Calculated properties

r2SCAN predicts that an O atom (bonded to 1 In and 2 Ga; 3.00 Å from the defect) at an O vacancy holding one H (charge -1; as H on metal; the missing O was bonded to 2 Ga and 1 Zn; nearest metals Ga at 1.4 Å, Ga at 1.4 Å, Zn at 1.9 Å, Ga at 3.8 Å and In at 3.8 Å) in a-InGaZnO4 at a low density of 5.24 g/cm³ (remark: such values missed their lab check; a learned potential made the glass; metals trap two of the electrons, and in HSE06 such forms are almost never as stable as charge +1) has a ¹⁷O quadrupolar coupling constant C_Q of 4.16 MHz and a quadrupolar asymmetry parameter ηQ of 0.38.